First-principles data

Compound, Symmetry, Theory, Remark, Result
TiN(001) on a rock salt-type KBr(110) substrate, -, r2SCAN+rVV10, -, metal–substrate distance 2.96 Å
P63mc CdS(10-10) on I4/m Ga2Te5(100), -, r2SCAN+rVV10, -, work of separation W_sep 0.338 J/m^2; closest atomic contact across the interface 2.92 Å; interface dipole potential 0.457 eV
tetragonal SnO₂(100)/rhombohedral RbLaO₂(10-14) stack, -, r2SCAN+rVV10 with HSE06 band edges, -, valence-band edge of SnO₂ above that of RbLaO₂ -2.54 eV; conduction-band edge of SnO₂ above that of RbLaO₂ -4.43 eV
α-Al(111)/scheelite CaWO₄(101), -, r2SCAN+rVV10, -, closest atomic contact across the interface 1.91 Å; interface dipole potential 1.73 eV
PtGe2 on In2AsP(001), -, r2SCAN with HSE06 band edges, this method failed a lab check: a barrier's change between two contacts on one III–V crystal; this method failed a lab check: a barrier's change between two nitrides or other such compounds on Si or Ge, Ec − EF at the interface 0.191 eV; EF − Ev at the interface 0.560 eV
"In₀.₁₂₅Ga₀.₈₇₅As₀.₆₈₇₅P₀.₃₁₂₅/Al₀.₇₅Ga₀.₂₅As₀.₆₂₅P₀.₃₇₅ heterostructure, coherently strained to (001)-oriented GaAs", -, HSE06 + spin-orbit coupling, -, conduction-band edge of Al₀.₇₅Ga₀.₂₅As₀.₆₂₅P₀.₃₇₅ above that of In₀.₁₂₅Ga₀.₈₇₅As₀.₆₈₇₅P₀.₃₁₂₅ 0.0376 eV; valence-band edge of In₀.₁₂₅Ga₀.₈₇₅As₀.₆₈₇₅P₀.₃₁₂₅ above that of Al₀.₇₅Ga₀.₂₅As₀.₆₂₅P₀.₃₇₅ 0.433 eV; calculated band gap of In₀.₁₂₅Ga₀.₈₇₅As₀.₆₈₇₅P₀.₃₁₂₅ 1.44 eV; calculated band gap of Al₀.₇₅Ga₀.₂₅As₀.₆₂₅P₀.₃₇₅ 1.91 eV
Fm-3m MgS(100) on Fd-3m La2Zr2O7(110), -, r2SCAN+rVV10 with HSE06 band edges, -, valence-band edge of MgS above that of La₂Zr₂O₇ 1.91 eV; conduction-band edge of MgS above that of La₂Zr₂O₇ 0.199 eV
Ni(001) on an orthorhombic perovskite-type YAlO₃(001) substrate, -, r2SCAN+rVV10 with HSE06 band edges, -, Ec − EF at the interface 3.37 eV
rutile RuO₂(100)/orthorhombic AlTaO₄(010), -, r2SCAN+rVV10, this method failed a lab check: work of separation, work of separation W_sep 1.10 J/m^2
"Fm-3m SrCl2(111) on P63mc CdSe(0001)A, fit 2", -, r2SCAN+rVV10, -, work of separation W_sep 0.290 J/m^2; closest atomic contact across the interface 2.83 Å; interface dipole potential -0.188 eV
monoclinic Al₂O₃(100)/rhombohedral LiRhO₂(10-14) stack, -, r2SCAN+rVV10 with HSE06 band edges, -, valence-band edge of Al₂O₃ above that of LiRhO₂ -1.93 eV; conduction-band edge of Al₂O₃ above that of LiRhO₂ 1.32 eV
Ir4Be3Si, I4/mmm, r²SCAN, -, crystallographic density Dx 15.14 g/cm^3; E_compound − E_competing phases -11 meV atom⁻¹; cohesive energy per atom 6.28 eV atom⁻¹; electronic density of states at the Fermi level N(EF) 0.21 per eV per atom
cubic YSb(100)/cubic AlSb(100), -, r2SCAN+rVV10, this method failed a lab check: work of separation, work of separation W_sep 1.18 J/m^2
P63/mmc WS2(0001) on I4/mmm OsAl2(001), -, r2SCAN+rVV10, -, work of separation W_sep 0.875 J/m^2; closest atomic contact across the interface 2.45 Å; interface dipole potential 1.22 eV
cubic MgS(100)/rhombohedral Bi₂GeTe₄(0001) stack, -, r2SCAN+rVV10 with HSE06 band edges, -, valence-band edge of MgS above that of Bi₂GeTe₄ -0.736 eV; conduction-band edge of MgS above that of Bi₂GeTe₄ 2.75 eV
olivine-type BeAl₂O₄(100)/orthorhombic Bi₂TeO₆(110) stack, -, r2SCAN+rVV10 with HSE06 band edges, -, valence-band edge of BeAl₂O₄ above that of Bi₂TeO₆ 0.125 eV; conduction-band edge of BeAl₂O₄ above that of Bi₂TeO₆ 5.57 eV
cubic CaTe(100)/tetragonal BAsO₄(100), -, r2SCAN+rVV10, -, work of separation W_sep 0.316 J/m^2; closest atomic contact across the interface 2.50 Å; interface dipole potential 0.0417 eV
Ta₄CO, "P-3m1, No. 164", r²SCAN, -, net magnetic moment μ 0.0 μB/atom
trigonal Co₂AlSi₂(01-11)/cubic NaBr(100), -, r2SCAN+rVV10 with HSE06 band edges, this method failed a lab check: a barrier's change between two metals on one substrate, Ec − EF at the interface 2.54 eV; EF − Ev at the interface 2.80 eV
Ni(001) on CaWO4(001) (scheelite structure), -, r2SCAN+rVV10, -, metal–substrate distance 1.64 Å
cubic SrTiO₃(100)/monoclinic Ta₂O₅(110) stack, -, r2SCAN+rVV10 with HSE06 band edges, -, valence-band edge of SrTiO₃ above that of Ta₂O₅ 0.297 eV; conduction-band edge of SrTiO₃ above that of Ta₂O₅ -1.05 eV
cubic BaSnO₃(100)/orthorhombic BiInO₃(110), -, r2SCAN+rVV10, -, work of separation W_sep 1.30 J/m^2; closest atomic contact across the interface 2.00 Å; interface dipole potential -0.231 eV
PbY2TiTa2O12, P-1, r²SCAN, -, crystallographic density Dx 7.42 g/cm^3; E_compound − E_competing phases 26 meV atom⁻¹; cohesive energy per atom 6.72 eV atom⁻¹
Ge₂Si₂O₇, "P2₁, No. 4", r²SCAN, -, net magnetic moment μ 0.0 μB/atom